Calculated properties

| compound | system | theory | remark | result |
|---|---|---|---|---|
| dissociation of adsorbed H2 into 2 adsorbed H atoms on Rh(211) at an EtCp coverage of 2.2 nm⁻² | supercell area of 1.78 nm² | harmonic transition-state theory on rev-vdW-DF2 | this method missed its lab check on clean surfaces' barriers; the layer rearranges into a higher form than its reference, and a lower one may exist; the search may have missed a lower arrangement of the layer | log10(k_rev/s⁻¹) at 300 °C, per site at unit coverages 5.5; log₁₀ of the reaction probability per gas-surface collision at 300 °C, without blocking by the layer -1.1 |
| Si DB backed by three O atoms near the Si0.75Ge0.25(001)/SiO2 interface, Si0.75Ge0.25 strained to Si | 3.6 Å into the amorphous SiO2 from interface 2, total charge 0, reaction: Si• + H2O → Si-OH + H | r2SCAN | one path at one site in one model; the bonds that change differ from those named; the released atom ends up bonded, not free; more than one step, with one saddle converged; only H's modes are counted; not checked against measurements | ZPE(TS) − ZPE(initial state), H isotope -0.260 eV; change in forward barrier height due to zero-point energy, deuterated -0.184 eV; zero-point contribution to the barrier of the back reaction with hydrogen -0.183 eV; zero-point shift of the backward barrier, ²H -0.129 eV; ZPE(final state) − ZPE(initial state), H isotope -0.077 eV; zero-point energy correction to the reaction energy, with deuterium -0.055 eV |